Computed values

When an O atom (bonded to 1 In and 2 Ga; 3.35 Å from the defect) at interstitial H (charge +1; as a hydroxyl; nearest metals Ga at 2.4 Å, In at 2.7 Å, In at 2.8 Å, Ga at 2.9 Å and Zn at 3.0 Å) in amorphous In-Ga-Zn-O (In:Ga:Zn = 2:1:1) is calculated with LAK on r²SCAN geometries (remark: such values missed their lab check; a learned potential made the glass), the C_Q(¹⁷O) is 5.69 MHz.

When an O atom (bonded to 1 In and 2 Ga; 2.28 Å from the defect) at an O vacancy holding one H (charge +1; as H on metal; the missing O was bonded to 2 In and 1 Ga; nearest metals Ga at 1.8 Å, In at 2.3 Å, In at 2.4 Å, Ga at 3.3 Å and Zn at 3.4 Å) in low-density amorphous InGaZnO₄ (4.75 g/cm³) is calculated with HSE06 on r²SCAN geometries (remark: such values missed their lab check; a learned potential made the glass), the C_Q(¹⁷O) is 6.72 MHz.

When an O atom (bonded to 4 In; 3.23 Å from the defect) at an O vacancy (charge +2; the missing O was bonded to 2 In, 1 Ga and 1 Zn; nearest metals Zn at 2.0 Å, In at 2.3 Å, In at 2.4 Å, Ga at 2.5 Å and Ga at 2.7 Å) in amorphous In-Ga-Zn oxide (In:Ga:Zn = 4:2:3) is calculated with LAK on r²SCAN geometries (remark: such values missed their lab check; a learned potential made the glass), the C_Q(¹⁷O) is 3.38 MHz.

We ran LAK on r²SCAN geometries on an O atom (bonded to 1 In and 3 Zn at 1.91 to 2.16 Å) in amorphous In-Zn-O with In:Zn = 1:5 (defect-free, melt-quenched sample 1) (remark: such values missed their lab check; a learned potential made the glass) and found that its C_Q(¹⁷O) is 2.35 MHz.

We ran LAK on r²SCAN geometries on an O atom (bonded to 2 In and 1 Ga; to 4 In without the defect; 2.30 Å from the defect) at an O vacancy holding one H (charge -1; as H on metal; the missing O was bonded to 4 In; nearest metals Ga at 1.6 Å, In at 2.2 Å, In at 2.3 Å, In at 2.6 Å and In at 3.7 Å) in amorphous In-Ga-O with In:Ga = 3:1 (remark: such values missed their lab check; a learned potential made the glass; it may ionize in a larger cell; metals trap two of the electrons, and in HSE06 such forms are almost never as stable as charge +1) and found that its C_Q(¹⁷O) is 2.87 MHz.

We ran HSE06 on r²SCAN geometries on an O atom (bonded to 3 In and 1 Zn; 3.20 Å from the defect) at an O vacancy holding two H (charge 0; as two H on metals; the missing O was bonded to 3 In and 1 Zn; nearest metals In at 1.9 Å, In at 2.5 Å, In at 2.5 Å, Zn at 2.6 Å and In at 3.6 Å) in amorphous In-Ga-Zn oxide (In:Ga:Zn = 5:1:3) (remark: such values missed their lab check; a learned potential made the glass) and found that its C_Q(¹⁷O) is 3.05 MHz.

When an O atom (bonded to 3 In at 2.04 to 2.16 Å) in amorphous In-Ga-Zn-O (In:Ga:Zn = 3:1:2) (defect-free, melt-quenched sample 4) is calculated with HSE06 on r²SCAN geometries (remark: such values missed their lab check; a learned potential made the glass), the C_Q(¹⁷O) is 5.32 MHz.

We ran HSE06 on r²SCAN geometries on an O atom (bonded to 3 Ga; 2.98 Å from the defect) at interstitial H (charge -1; as H on metal; nearest metals Ga at 1.6 Å, Ga at 2.8 Å, Ga at 2.9 Å, Ga at 3.0 Å and Ga at 3.2 Å) in amorphous form of Ga₂O₃ (remark: such values missed their lab check; a learned potential made the glass; usually not the lowest form at this charge) and found that its C_Q(¹⁷O) is 4.45 MHz.

We ran r2SCAN meta-GGA on an O atom (bonded to 2 Ga and 2 Zn; 3.01 Å from the defect) at interstitial H (charge +1; as a hydroxyl; nearest metals In at 2.5 Å, Ga at 2.7 Å, In at 2.7 Å, In at 2.9 Å and Ga at 2.9 Å) in amorphous In-Ga-Zn oxide (In:Ga:Zn = 2:1:2) (remark: such values missed their lab check; a learned potential made the glass) and found that its C_Q(¹⁷O) is 3.80 MHz and its electric field gradient asymmetry parameter is 0.72.

We ran r2SCAN meta-GGA on an O atom (bonded to 2 Ga and 1 Zn; to 3 Ga and 1 Zn without the defect; 4.00 Å from the defect) at interstitial H (charge -1; as a hydroxyl; nearest metals Ga at 2.4 Å, Ga at 2.4 Å, Zn at 2.9 Å, Ga at 2.9 Å and Ga at 3.3 Å) in amorphous Ga-Zn oxide (Ga:Zn = 5:1) (remark: such values missed their lab check; a learned potential made the glass; metals trap two of the electrons, and in HSE06 such forms are almost never as stable as charge +1) and found that its C_Q(¹⁷O) is 4.22 MHz and its electric field gradient asymmetry parameter is 0.42.

When an O atom (bonded to 2 In and 3 Zn; 3.44 Å from the defect) at interstitial H (charge -1; as H on metal; nearest metals In at 1.9 Å, Zn at 1.9 Å, Zn at 3.0 Å, In at 3.1 Å and In at 3.3 Å) in amorphous In-Ga-Zn-O (In:Ga:Zn = 5:1:6) is calculated with LAK on r²SCAN geometries (remark: such values missed their lab check; a learned potential made the glass; usually not the lowest form at this charge), the C_Q(¹⁷O) is 1.53 MHz.

We ran r2SCAN meta-GGA on an O atom (of a hydroxyl; neighbours Zn at 1.97 Å (which has 4 O), Ga at 2.18 Å (5 O), In at 2.26 Å (6 O); H at 1.009 Å; 1.01 Å from the defect) at interstitial H (charge -1; as a hydroxyl; nearest metals Ga at 2.4 Å, Zn at 2.5 Å, Zn at 2.5 Å, In at 2.5 Å and Zn at 2.6 Å) in amorphous In-Ga-Zn-O (In:Ga:Zn = 2:1:3) (remark: such values missed their lab check; a learned potential made the glass; it may ionize in a larger cell; metals trap two of the electrons, and in HSE06 such forms are almost never as stable as charge +1; includes a lasting rearrangement of the glass) and found that its C_Q(¹⁷O) is -3.64 MHz and its electric field gradient asymmetry parameter is 0.58.

When an O atom (bonded to 1 In, 1 Ga and 2 Zn at 1.86 to 2.20 Å) in amorphous In-Ga-Zn oxide (In:Ga:Zn = 1:4:1) (defect-free, quenched sample 2) is calculated with LAK on r²SCAN geometries (remark: such values missed their lab check; a learned potential made the glass), the C_Q(¹⁷O) is -2.92 MHz.

When an O atom (bonded to 1 In, 1 Ga and 2 Zn; 2.84 Å from the defect) at an O vacancy (charge +2; the missing O was bonded to 1 In, 1 Ga and 2 Zn; nearest metals Zn at 2.4 Å, In at 2.5 Å, Zn at 2.7 Å, Zn at 2.9 Å and Ga at 3.0 Å) in amorphous In-Ga-Zn oxide (In:Ga:Zn = 1:1:2) is calculated with LAK on r²SCAN geometries (remark: such values missed their lab check; a learned potential made the glass; includes a lasting rearrangement of the glass; the sign means little, as η is near 1), the C_Q(¹⁷O) is 3.24 MHz.

We ran r2SCAN meta-GGA on an O atom (bonded to 3 Ga; 1.45 Å from the defect) at an O vacancy (charge +2; the missing O was bonded to 1 In and 2 Ga; nearest metals Ga at 1.7 Å, Ga at 1.8 Å, In at 2.1 Å, Ga at 3.0 Å and Ga at 3.2 Å) in amorphous In-Ga-O with In:Ga = 1:1 (remark: such values missed their lab check; a learned potential made the glass) and found that its C_Q(¹⁷O) is 4.55 MHz and its electric field gradient asymmetry parameter is 0.54.

When an O atom (bonded to 2 In and 2 Zn; 2.54 Å from the defect) at an O vacancy (charge 0; the missing O was bonded to 2 In and 1 Zn; nearest metals In at 2.0 Å, Zn at 2.1 Å, In at 2.6 Å, In at 2.7 Å and Ga at 3.4 Å) in amorphous In-Ga-Zn oxide (In:Ga:Zn = 3:1:1) is calculated with LAK on r²SCAN geometries (remark: such values missed their lab check; a learned potential made the glass; it may ionize in a larger cell), the C_Q(¹⁷O) is -1.37 MHz.

We ran LAK on r²SCAN geometries on an O atom (bonded to 1 In and 3 Ga; 2.81 Å from the defect) at an O vacancy holding one H (charge +1; as H on metal; the missing O was bonded to 1 In and 3 Ga; nearest metals Ga at 2.1 Å, Ga at 2.1 Å, In at 2.2 Å, Ga at 2.4 Å and Ga at 3.2 Å) in amorphous In-Ga-O with In:Ga = 1:2 (remark: such values missed their lab check; a learned potential made the glass) and found that its C_Q(¹⁷O) is 4.05 MHz.

We ran r2SCAN meta-GGA on an O atom (bonded to 1 In and 2 Ga; 3.13 Å from the defect) at an O vacancy (charge 0; the missing O was bonded to 2 In and 1 Ga; nearest metals In at 1.8 Å, In at 2.3 Å, Ga at 2.6 Å, Ga at 3.0 Å and Ga at 3.3 Å) in amorphous In-Ga-Zn-O (In:Ga:Zn = 3:2:1) (remark: such values missed their lab check; a learned potential made the glass; it may ionize in a larger cell) and found that its C_Q(¹⁷O) is 5.91 MHz and its electric field gradient asymmetry parameter is 0.33.

We ran LAK on r²SCAN geometries on an O atom (bonded to 4 Zn at 1.97 to 2.09 Å) in amorphous In-Zn oxide (In:Zn = 1:3) (defect-free, quenched sample 4) (remark: such values missed their lab check; a learned potential made the glass) and found that its C_Q(¹⁷O) is -2.03 MHz.

We ran r2SCAN meta-GGA on an O atom (bonded to 4 Zn; 3.19 Å from the defect) at an O vacancy holding two H (charge +2; as one H on metal and a hydroxyl; the missing O was bonded to 1 Ga and 3 Zn; nearest metals Ga at 1.9 Å, Zn at 1.9 Å, Zn at 2.1 Å, Zn at 2.8 Å and Zn at 3.3 Å) in amorphous Ga-Zn-O with Ga:Zn = 1:2 (remark: such values missed their lab check; a learned potential made the glass) and found that its C_Q(¹⁷O) is 2.14 MHz and its electric field gradient asymmetry parameter is 0.74.

When an O atom (bonded to 1 Ga and 3 Zn at 1.84 to 2.35 Å) in amorphous In-Ga-Zn-O (In:Ga:Zn = 1:3:6) (defect-free, melt-quenched sample 2) is calculated with HSE06 on r²SCAN geometries (remark: such values missed their lab check; a learned potential made the glass; the sign means little, as η is near 1), the C_Q(¹⁷O) is -2.74 MHz.

When an O atom (bonded to 4 Zn; 2.44 Å from the defect) at interstitial H (charge -1; as a hydroxyl; nearest metals Zn at 2.4 Å, Zn at 2.6 Å, Zn at 2.7 Å, Zn at 2.7 Å and Zn at 2.9 Å) in amorphous In-Zn oxide (In:Zn = 1:1) is calculated with r2SCAN meta-GGA (remark: such values missed their lab check; a learned potential made the glass; it may ionize in a larger cell; metals trap two of the electrons, and in HSE06 such forms are almost never as stable as charge +1; includes a lasting rearrangement of the glass), the C_Q(¹⁷O) is 2.09 MHz and the electric field gradient asymmetry parameter is 0.19.

We ran LAK on r²SCAN geometries on an O atom (bonded to 2 Ga and 1 Zn; 3.17 Å from the defect) at interstitial H (charge -1; as H on metal; nearest metals Zn at 1.6 Å, Ga at 1.8 Å, In at 3.1 Å, Ga at 3.2 Å and Ga at 3.2 Å) in amorphous In-Ga-Zn-O (In:Ga:Zn = 1:2:1) (remark: such values missed their lab check; a learned potential made the glass; usually not the lowest form at this charge) and found that its C_Q(¹⁷O) is 3.64 MHz.

We ran LAK on r²SCAN geometries on an O atom (bonded to 3 In; 3.16 Å from the defect) at an O vacancy holding two H (charge 0; as two H on metals; the missing O was bonded to 4 In; nearest metals In at 2.0 Å, In at 2.2 Å, In at 2.3 Å, In at 2.6 Å and In at 3.7 Å) in amorphous form of In₂O₃ (remark: such values missed their lab check; a learned potential made the glass) and found that its C_Q(¹⁷O) is 4.53 MHz.